Calculated properties

a shorted capacitor of polar (Pca21) Hf0.5Zr0.5O2 (001) between Ti-ended TiN(111) electrodes, 8 cation planes thick, ordered alloy, rock-salt TiN strained to fit the film, abrupt single-domain model, polarization counted from cubic fluorite, with W in place of the metal of the electrode's first plane at its top interface by r2SCAN+rVV10 (remark: not checked against measurements) => ΦBn(P↑) − ΦBn(P↓), averaged over both interfaces 0.43 eV, energy asymmetry between the polar states, E(Pup) − E(P_down) -1.31 J/m^2, V_top for equally stable P↑ and P↓ states (first order) 1.25 V
4H-SiC (space group P63mc), Be on Si's site next to Ge on Si's site, 4H polytype, charge -1, spin 1/2, on the hexagonal site of Si and the hexagonal site of Si, about C1 symmetry, nucleus: Ge with 4 C at 1.94 to 1.98 Å, part of the defect, 4.84 Å from the atom with the most spin by HSE06 => ⁷³Ge NQCC (eQV_zz/h) 11.7 MHz, η 0.77, Voronoi spin population of the atom 0.011 electrons, Np↑ − Np↓ in the atom's PAW sphere 0.010 electrons, Nd↑ − Nd↓ in the atom's PAW sphere 0.003 electrons
amorphous GaZnO_x (Ga/Zn = 1/1), O atom (bonded to 2 Ga and 1 Zn; 2.68 Å from the defect) at an O vacancy (charge 0; the missing O was bonded to 2 Ga and 1 Zn; nearest metals Ga at 1.2 Å, Ga at 1.6 Å, Zn at 2.1 Å, Zn at 2.8 Å and Ga at 3.2 Å) by r²SCAN (remark: such values missed their lab check; a learned potential made the glass) => C_Q (e²qQ/h) of ¹⁷O 4.94 MHz, quadrupole asymmetry parameter η 0.82
wurtzite GaN (space group P63mc), Cd on Ga's site, charge 0, spin 1/2, about Cs symmetry, nucleus: Ga with 4 N at 1.91 to 1.95 Å, 4.77 Å from the atom with the most spin, mean of 2 alike by PBEsol on HSE06 geometries => ⁶⁹Ga quadrupole coupling constant -8.76 MHz, Voronoi spin population of the atom 0.001 electrons
the reaction NH3* → NH2* + H* on Mo(321) precovered with 3.6 N(CH3)2 per nm², 1.11 nm² cell by harmonic transition-state theory on rev-vdW-DF2 (remark: this method missed its lab check on clean surfaces' barriers) => log10 kf(200 °C) in s⁻¹ 7.9, log10 kf(300 °C) in s⁻¹ 8.7, log10 kf(400 °C) in s⁻¹ 9.3, log10 of the reverse rate constant in s⁻¹ at 300 °C, per site at unit coverages -3.4
α-cristobalite SiO2(101) with a single-silanol density of 4.9 nm⁻², band of the umbrella of CH3 bonded to Si (3 modes per cell) at the reacting site after the step O-H* + SiMe3(NMe2) → O-SiMe3* + HNMe2, lateral cell size 1.6 nm² by r2SCAN+rVV10 (remark: not checked against measurements; the product may have lower forms) => infrared intensity I⊥ (per cell, field perpendicular to the surface plane) 19 km/mol
decomposition of RhCl3* to RhCl2* + Cl* over Al/Rh-terminated RhAl(110) in the presence of coadsorbed CH3 (7.9 nm⁻²), simulation cell of 1.01 nm² in the surface plane by rev-vdW-DF2 (remark: this method missed its lab check on clean surfaces' barriers; any barrier to entering the layer is left out) => ETS relative to the gas-phase reactant -1.51 eV
monoclinic zirconia, Au atom occupying a Zr lattice site, charge -2, spin 1/2, about C1 symmetry, nucleus: Zr with 7 O at 2.07 to 2.30 Å, 3.05 Å from the atom with the most spin by HSE06 (remark: hardly checked against measurements for such a metal; the isotropic part is numerically unsure by about 3 MHz; the isotropic part lacks core polarization) => a_iso(⁹¹Zr) 3.50 MHz
diamond-cubic germanium (space group Fd-3m), Zn interstitial, at the measured lattice, charge +1, spin 1/2, about Td symmetry, nucleus: Ge with 4 Ge at 2.45 Å, 7.36 Å from the atom with the most spin, mean of 4 alike by r2SCAN on HSE06 geometries (remark: probably depends on the cell's size) => Voronoi spin population of the atom 0.001 electrons
IGZO (space group P2/m), W atom occupying an In lattice site, Ga and Zn ordered in rows, charge +2, spin 1/2, on the In site with 6 O at a mean 2.19 Å, about Ci symmetry, nucleus: Ga with 5 O at 1.86 to 2.11 Å, 3.64 Å from the atom with the most spin, mean of 2 alike by HSE06 (remark: sensitive to the k-mesh; the isotropic part lacks core polarization) => smallest-magnitude principal value of the ⁶⁹Ga hyperfine tensor 27.2 MHz, ⁶⁹Ga principal hyperfine coupling constant (second largest in magnitude) 27.3 MHz, ⁶⁹Ga A-tensor eigenvalue of largest magnitude 31.6 MHz
HF attack on a Si(OSiH3)2(OH)-OH cluster representing SiO2 with Si–O bond rupture in aqueous medium, 3 additional explicit water molecules, 1 M etchant, associative mechanism by r2SCAN-D4/SMD//B3LYP-D4 (remark: this method missed its lab check) => free energy of the second transition state (3 hydrogen transfers) with respect to the isolated reactants at 25 °C 38.2 kJ/mol, Gibbs free energy of the third intermediate (adduct) relative to the separated reactants at 25 °C 20.7 kJ/mol
a single Ag adatom at a B step (with a triangular microfacet) of Ir(111) by transition-state theory on RPBE with r2SCAN+rVV10's prefactor (remark: the same calculation in r2SCAN+rVV10 missed its lab check on barriers; only a scale, as the barrier is under 3 kT) => single-path rate of terrace migration by hopping at 100 °C 8.9e+10 s⁻¹, single-path rate of terrace migration by hopping at 250 °C 1.9e+11 s⁻¹, single-path rate of terrace migration by hopping at 400 °C 3e+11 s⁻¹
Pt(MeCp)Me3 adsorbed on aminated monoclinic HfO2(001), with 3.8 bridging NH2 and 3.8 bridging OH per nm², coverage 0.95 per nm², intact by HSE06-D3//r2SCAN+rVV10 (remark: not checked against measurements; the surface is metastable, as it has a lower form) => electronic adsorption energy ΔE_ads, exothermic negative -0.90 eV
InF3(01-12) surface, ligand transfer F* + B(CH3)3 → CH3* + BF(CH3)2, which hands CH3 to a top In atom (originally bonded to 6 F), lateral cell area of 1.17 nm² by rev-vdW-DF2//r2SCAN+rVV10 (remark: not checked against measurements) => adsorption energy before reaction (negative if bound) -0.34 eV, energy of reaction between the separated reactants and the separated products -0.23 eV, energy change from the separated reactants to the products as adsorbed, desorption not included -0.81 eV, desorption energy of the gaseous reaction product 0.58 eV
rock-salt magnesium oxide, Li atom occupying a Mg lattice site neighboring a Li atom occupying a Mg lattice site, charge -1, spin 1/2, about C2v symmetry, nucleus: Mg with 6 O at 2.04 to 2.13 Å, 2.1 Å from the atom with the most spin, mean of 2 alike by DD-PBE0 on HSE06 geometries (remark: HSE06, which gave the structure, may spread the hole too far; the sign means little, as η is near 1) => CQ(²⁵Mg) 3.03 MHz
h-boron nitride, B-on-N antisite neighboring a B-on-N antisite, at the measured lattice, charge -1, spin 1/2, about Cs symmetry, nucleus: B with 2 N at 1.43 to 1.44 Å and 1 B at 1.60 Å, 1.6 Å from the atom with the most spin, mean of 2 alike by DD-PBE0 on HSE06 geometries => ¹¹B isotropic HFCC 13.7 MHz, axial part b of the boron-11 hyperfine tensor (where A∥ = a + 2b) 5.26 MHz, CQ(¹¹B) 4.25 MHz, Voronoi spin population of the atom 0.067 electrons
β-Si3N4(0001) with NH2 and NH coverages of 6.0 and 6.0 nm⁻², band of the antisymmetric Si-N stretch of N bonded to Hf and two Si (one mode per cell) at the reacting site before the step N-H* + N-Hf(NH2)3* → (N)2Hf(NH2)2* + NH3 (earlier: HfCl4 binds at N-H and loses Cl as HCl, then NH3 replaces the grafted group's Cl with NH2, releasing HCl (three times)), lateral cell size 1.5 nm² by rev-vdW-DF2 (remark: not checked against measurements) => infrared intensity I⊥ (per cell, field perpendicular to the surface plane) 62 km/mol
the aqueous reaction NH2OH + Si(OH)3(GeH3) → Si(OH)3(ONH2) + GeH4, undissociated molecules at 1 mol/L in pure water, no explicit solvent by DLPNO-CCSD(T)/CBS//B3LYP-D4 plus ωB97M-V/SMD solvation (remark: checked against only a few measurements) => G(products) − G(reactants) at 25 °C -95.8 kJ/mol
cassiterite (tin dioxide), Cr atom occupying a Sn lattice site, charge +1, spin 1/2, about D2h symmetry, nucleus: Sn with 6 O at 2.04 to 2.12 Å, 3.17 Å from the atom with the most spin, mean of 2 alike by HSE06 (remark: the ground state is unsure) => Voronoi spin population of the atom 0.010 electrons, local s-channel spin population (PAW-sphere projection) 0.008 electrons, Np↑ − Np↓ in the atom's PAW sphere 0.006 electrons, Nd↑ − Nd↓ in the atom's PAW sphere 0.002 electrons
the gas-phase ligand exchange Al(CH3)2Cl + SiH(CH3)3 → AlH(CH3)2 + SiCl(CH3)3 by transition-state theory with Eckart tunneling on PW6B95-D3(BJ)//ωB97X-D3(BJ) (remark: not checked against measurements) => log10 k_HPL at 100 °C (k in cm³/molecule/s) -24.2, log10 k_HPL at 200 °C (k in cm³/molecule/s) -22.4, log10 k_HPL at 300 °C (k in cm³/molecule/s) -21.1, log10 k_HPL at 400 °C (k in cm³/molecule/s) -20.2
the reaction Rh(hfac)(CO)2* → Rh(CO)2* + hfac* on Rh(111) precovered with 7.6 O per nm², 1.57 nm² cell, hfac: hexafluoroacetylacetonate by harmonic transition-state theory on RPBE//rev-vdW-DF2 (remark: the layer rearranges into a higher form than its reference, and a lower one may exist; the layer has a lower arrangement that the search missed; the barrier may be too high, as the path starts above the reactants' lowest state; the search may have missed a lower arrangement of the layer; may be too fast, as any rise to the separated fragments isn't counted; the reactant is unbound in this method, so this means little) => log10 kf(200 °C) in s⁻¹ -18.7, log10 kf(300 °C) in s⁻¹ -13.1, log10 kf(400 °C) in s⁻¹ -9.2
interstitial H near the Al2O3/Al0.25Ga0.75N(0001) interface, a-Al2O3 on Ga-face Al0.25Ga0.75N(0001), interface 1, 5.1 Å into the a-Al2O3, 1 O neighbours for q = +1, 2 Al for q = -1 by HSE06 (remark: one site in one model; the H stays a proton, with its electrons on the stack's own atoms) => spin-only total magnetic moment of the supercell, charge state 0 1 Bohr magnetons, distance from the H atom to its nearest bonded neighbor, O, in the 0 charge state 1.030 Å, IAO charge on the hydrogen atom (q = 0) 0.29 e, largest local magnetic moment by Hirshfeld analysis, on Al, charge state 0 0.30 Bohr magnetons
molybdenum monocarbide (space group P-6m2), migration of the Li interstitial by optB86b-vdW on r2SCAN geometries (remark: not checked against measurements) => Em in the (001) plane 3.68 eV, upper bound on the barrier to 3D long-range migration, Em 4.53 eV, dissolution energy of Li at the rate-limiting saddle point (reference: bulk lithium) 6.05 eV
decomposition of Al(CH3)2Cl* to Al(CH3)2* + Cl* over Al/Ir-terminated IrAl(110) in the presence of coadsorbed CH3 (7.8 nm⁻²), simulation cell of 1.02 nm² in the surface plane by RPBE//rev-vdW-DF2 (remark: the surface itself rearranges; the layer rearranges into a higher form than its reference, and a lower one may exist; the reactant is unbound in this method, so this means little) => intrinsic activation energy of the surface step, from the adsorbed reactant 3.48 eV